DFT results

| Formula | Space group | System | Method | Electron effective mass [mₑ] |
|---|---|---|---|---|
| SrSbS4 | No. 2 | +3% isotropic strain within the (001) plane | r2SCAN | 0.53 |
| C8H8I4 | P21/c | on the lattice of C8H8Br4 | r²SCAN+D3(BJ) | 1.34 |